First-principles data

With r²SCAN, we obtain for lacunar spinel AlMo₄S₈ (F-43m, no. 216) an other spins edge below the valence band top of 0.09 eV and an other spins edge above the conduction band bottom of 1.05 eV.

With r2SCAN+U, we obtain for Y₂NiPtO₆ (P2₁/c, no. 14) an other spins edge below the valence band top of 0.19 eV and an other spins edge above the conduction band bottom of 0.10 eV.

With r2SCAN+U, we obtain for CaNpF₆ (Fm-3m, no. 225) an other spins edge below the valence band top of 2.75 eV and an other spins edge above the conduction band bottom of 0.24 eV.

Calculations on KNpGeBr₆ (P-31c, no. 163) with r2SCAN+U yield an other spins edge below the valence band top of 0.78 eV and an other spins edge above the conduction band bottom of 0.56 eV.